First-principles data

La2PtO4 (space group I4/mmm) was studied in DFT-r2SCAN, where its N(E_F) equals 0.21 per eV per atom.
Ti3In5 (space group P21/m) was studied in DFT-r2SCAN, where its N(E_F) equals 0.54 per eV per atom.